Simulation summary

Task: estimate the r²SCAN result for Mg-substituted polar orthorhombic HfO2 with Mg on 6.25% of cation sites and 3.12% of the O sites vacant to compensate it ((111) film under +2% biaxial strain, one quasirandom Hf30Mg2O62 supercell, lowest of the unconstrained polarization-reversal paths found, 32 f.u. reversed) (remark: not checked against measurements).
Answer: ferroelectric switching energy barrier 22.3 meV per formula unit

Task: estimate the PBEsol ΔSCF on r2SCAN+rVV10 geometries result for a surface O atom (bonded to 2 Hf, and to Al of the adsorbate; 0.1 Å above the adsorbate-free surface's top heavy atom; one of 2 alike) beside reacted AlMe2(OiPr) (split into C4H10AlO (on Hf and O) and CH3 (on Hf)) on bare, unpassivated (001) surface of the monoclinic polymorph of HfO2 (adsorbate coverage of 0.95 per nm²) (remark: its lab check passed, but had no case like this; the surface is metastable, as it has a lower form; other products may be lower).
Answer: O 1s BE (vs. E_vac of the adsorbate-free surface, one-point calibration to experiment) 536.21 eV and O 1s CLS relative to the substrate component 0.03 eV

Q: What does PBEsol give for migration of the Au interstitial in gallium phosphide (GaP) (path: the lowest for long-range travel, charge +1) (remark: a rival form or path lies close; not checked against measurements)?
A: The ΔVm (> 0 if the migration barrier rises under compression) is -1.2 Å³, the minimum ∂Em/∂ε_biax over orientations, (001) plane, tensile strain positive is -4 meV/%, the biaxial strain sensitivity of the activation energy for migration, (001) plane, tension positive, signed maximum over orientations is 12 meV/%, the lower limit over orientations of the slope of hopping barrier versus tensile strain, uniaxial loading along [110] is -50 meV/% and the maximum strain derivative of the migration barrier over orientations, uniaxial stress along [110] (tensile strain positive) is 47 meV/%.

Task: estimate the HSE06 on r2SCAN+rVV10 geometries result for antipolar orthorhombic Pbca ZrO2 with cation fractions of 3.12% silicon and 3.12% cerium (fully relaxed, single Zr30SiCeO64 SQS) (remark: not checked against measurements).
Answer: E − E_Pca2_1 10.1 meV per formula unit